formula & space group & case & observed & theory & formation energy [eV atom⁻¹] \\
\hline
Cu1 Hg16 Mg16 S32 & P2, no. 3 & no spin & - & DFT (r2SCAN) & -0.9 \\
Mg4 N6 Ti3 & R$\bar{3}$m, no. 166 & - & - & DFT (r2SCAN) & -1.4 \\
Cu1 In1 P4 Si2 & I$\bar{4}$2m, no. 121 & - & - & HSE06+D3 & -0.2 \\
Cs2La2GeS2 & R-3m & - & - & optB86b-vdW & -1.3 \\
Ba5 In4 O12 Sr1 & Cmmm, no. 65 & - & - & hybrid DFT (HSE06) & -2.2 \\
In3 Mg2 Te4 & P$\bar{3}$m1, no. 164 & - & - & r2SCAN+rVV10 & -0.6 \\
Ti6S7 & Imm2 & - & - & r2SCAN+rVV10 & -1.6 \\
LiMn11Ge11O32(CO4) & P1 & - & - & hybrid DFT (HSE06) & -1.8 \\
Hf2 O6 Ti1 & Cc, no. 9 & - & - & DFT (r2SCAN) & -3.6 \\
N8 O4 Rb1 Zr10 & P2/m, no. 10 & - & - & DFT (r2SCAN) & -2.3 \\
Mn11 N1 Ni1 P23 & P1, no. 1 & - & - & DFT (r2SCAN) & -0.4 \\
Cu3 O4 Rb2 & I4/mmm, no. 139 & - & - & r2SCAN+U+rVV10 & -1.0 \\
Al1 Fe3 Mn1 & P2$_1$/c, no. 14 & - & - & DFT (r2SCAN) & -0.1 \\
BaCa7N4 & P21/m & - & - & r2SCAN+rVV10 & -0.8 \\
Hf2 Lu1 N8 Ta4 & P2/m, no. 10 & - & - & DFT (r2SCAN) & -1.5 \\
N5 Sc1 Ti4 & Immm, no. 71 & - & - & DFT (r2SCAN) & -2.0 \\
Al2 H2 N4 Ti1 & R$\bar{3}$m, no. 166 & - & - & DFT (r2SCAN) & -1.2 \\
Hf1 N3 Ti2 & Pnma, no. 62 & - & - & DFT (r2SCAN) & -1.9 \\
Er1 Ga1 & Cmcm, no. 63 & - & - & DFT (r2SCAN) & -0.7 \\
RbCaAl3Si5O16 & P-1 & - & - & r2SCAN+rVV10 & -3.2 \\
Au1 Ca17 Mo5 O36 Re1 & P1, no. 1 & - & - & DFT (r2SCAN) & -2.8 \\
Ag1 In1 O8 S2 & C2/m, no. 12 & - & - & r2SCANh & -1.4 \\
strontium selenogallate & Cccm, no. 66 & - & - & r2SCAN+rVV10 & -1.2 \\
Ge1 Ru9 Sb8 Zn6 & Fm$\bar{3}$m, no. 225 & - & - & r2SCAN+rVV10 & -0.2 \\
Dy5Tc(BO3)6 & P-1 & - & - & DFT (r2SCAN) & -3.1 \\
Pt5 Sb1 Sn1 & P4/mmm, no. 123 & - & - & DFT (r2SCAN) & -0.3 \\
LuN & Fm-3m & - & formation enthalpy = -339 kJ/mol (rock salt) & r2SCAN+rVV10 & -2.2 \\
B2 Pd15 & P3, no. 143 & - & - & DFT (r2SCAN) & -0.1 \\
Co1 Ga3 Ni2 Ti3 & P$\bar{6}$2c, no. 190 & - & - & DFT (r2SCAN) & -0.6 \\
phenakite-type Be$_2$GeO$_4$ & - & - & - & hybrid DFT (HSE06) & -2.4 \\
Zr3In & I4/mmm & - & - & DFT (r2SCAN) & -0.3 \\
La2 Mg1 O6 Pt1 & P2$_1$/c, no. 14 & - & - & DFT (r2SCAN) & -2.8 \\